We ran r2SCAN+SOC on Ac₂SH₄ [R-3m] and found that its hole mass (harmonic mean over directions) is 0.441 m_e.